- indium gallium zinc oxide (R3m, #160), zinc-site rhodium (Rh_Zn), μi = μi(pure element) for every species: hybrid DFT (HSE06) (remark: a hybrid suits this metal reservoir poorly; not checked against measurements) formation energy (EF = Eg/2) 2.22 eV, thermodynamically stable charge state at EF = E_VBM + Eg/2 1 e, ΔEf(q = +3) with the Fermi energy at the VBM -1.15 eV, ΔEf(q = +2) with the Fermi energy at the VBM -0.48 eV, ΔEf(q = +1) with the Fermi energy at the VBM 0.70 eV, ΔEf(q = 0) with the Fermi energy at the VBM 3.56 eV
- dried a-SiO2 substrate with strained Si exposed at the surface and free OH at 1.4 groups/nm², MoCl5 adsorbed, in-plane cell area 1.45 nm²: transition-state theory on rev-vdW-DF2//r²SCAN+rVV10 (remark: not checked against measurements; one patch of a glass that a learned potential made; the slab has a lower form) Arrhenius activation energy of molecular desorption at 250 °C 0.66 eV, decadic logarithm of the molecular desorption rate constant in s⁻¹ at 150 °C 10.3, decadic logarithm of the molecular desorption rate constant in s⁻¹ at 250 °C 11.8, decadic logarithm of the molecular desorption rate constant in s⁻¹ at 350 °C 12.8
- disilicon dinitride oxide (Cmc2_1, #36), silicon-site aluminum (Al_Si), charge-state-specific ground-state geometry: HSEsol (remark: the supercell may bias an open shell's anisotropy; not checked against measurements) slope of the defect formation energy versus biaxial strain in the (001) plane (tensile positive) for charge state 0 -85 meV/%, dE_f/dε (uniaxial stress ∥ [100], tensile ε > 0, q = 0) -47 meV/%
- zirconium-alloyed rutile TiO2 containing 1 Zr in place of Ti per 8 formula units, commensurately strained (101) thin film on MoO2, film space group P1, ideal rutile frame, monodomain, mechanically clamped (constant strain), 0 K: DFT (LDA) (remark: the same calculation in r2SCAN+rVV10 missed its lab check; for one orientation of the dopants; the cell is polar, so this may be a frozen ferroelectric's response; undoped rutile TiO2 comes out much too soft) lowest principal static k-value 116, middle eigenvalue of ε_static 170, largest eigenvalue of the static dielectric tensor 220
- a-SiO2 (1 OH per 6 Si, Si36O75H6 supercell), reaction Si-OH + H2 → Si-H + H2O of one molecule with one Si-OH bond, at one 1.62 Å bond picked for a low transition state, with the attacked Si bonded to 4 O, and the leaving O to 1 H and 1 Si at an angle of 114° to the bond, with the molecule beside it, before it reacts: r²SCAN+rVV10 (remark: the glass is a bond-switching model) Bader effective charge of the Si being attacked 3.25 e, net atomic charge of the leaving O from Bader analysis -1.47 e, Bader effective charge of the attacking H atom from the molecule 0.02 e, Bader charge on the transferred H atom -0.01 e
- Mg-doped monoclinic HfO2 (P21/c) with Mg on 3.12% of cation sites and charge-compensating vacancies on 1.56% of O sites, in-plane lattice fixed to the polar phase's (111) plane at -3% biaxial strain, most stable orientation of this phase, one Hf31MgO63 special quasirandom structure: DFT-PBEsol (remark: not checked against measurements; the monoclinic phase is strongly distorted) shortest pseudocubic lattice parameter 5.007 Å, length of the middle pseudocubic axis 5.125 Å, longest edge of the pseudocubic cell 5.312 Å
- 6.25 cat% La-doped polar orthorhombic ZrO2 (Pca21) with charge-compensating vacancies on 1.56% of the oxygen sites and dopants sequentially filling neighboring cation layers perpendicular to the c axis, supercell of Zr30La2O63, σij = 0 for all components: r²SCAN+rVV10 one third of the trace of the static dielectric tensor at fixed strain 26.4, clamped static relative permittivity along a (long axis) 23.3, ε22^S (static) 27.1, static relative permittivity εr along the polar c-axis at constant strain 28.7
- tungsten (Pm-3n, #223), copper diffusing interstitially: RPBE on r²SCAN geometries (remark: the same calculation in r2SCAN missed its lab check) energy of the highest transition state relative to the substitutional impurity 5.14 eV
- O-adsorbed TiN(100) (θ = 5.6 O/nm², initially adsorbate-free surface), removal of one surface atom as TiO2(g), 0.71 nm² slab cell: rev-vdW-DF2//r²SCAN+rVV10 (remark: not checked against measurements; a rebuilt layer, which a real surface needn't reach; an upper bound) lowest-energy removal cost among the sites examined, any ligands taken off the surface 9.77 eV
- germanium (Fd-3m, #227), Shockley partial with its Burgers vector at 90° to the dislocation line, Burgers vector 1/6⟨112⟩, line along ⟨110⟩, glide plane (111), core structure: glide set, with the single-period reconstruction, dipole array with cores 20 Å apart: DFT (r2SCAN) (remark: not checked against measurements) core energy for a core radius of one Burgers vector 0.105 eV/Å, E_core + Eel + ESF per unit length of dislocation 0.528 eV/Å, coefficient of ln(R/rc) in the elastic energy per unit length 0.182 eV/Å, volume change per unit length of dislocation 0.4 Å³/Å
- gaseous WMe4, name: tetramethyltungsten: r²SCAN-D4//ωB97X-D3(BJ) (remark: the singlet is spin-contaminated, so the true gap is probably about twice this) singlet–triplet splitting ΔEST (singlet minus triplet, no ZPE) 0.45 eV
- θ-alumina (C2/m, #12), vacancy–vacancy defect pair (V_O–V_O), charge-state-specific ground-state geometry: hybrid DFT (HSE06) (remark: not checked against measurements) change in defect formation energy at -1.5% volumetric strain under hydrostatic deformation, charge state 0 -83 meV, change in defect formation energy at +1.5% volumetric strain under hydrostatic deformation, charge state 0 67 meV, strain-induced shift in formation energy under -2% in-plane biaxial strain on (001), charge state q = 0 -264 meV, strain-induced shift in formation energy under +2% in-plane biaxial strain on (001), charge state q = 0 193 meV, strain-induced shift in formation energy for charge state q = 0, uniaxial stress along [100], ε = -1% 23 meV, strain-induced shift in formation energy for charge state q = 0, uniaxial stress along [100], ε = +1% -35 meV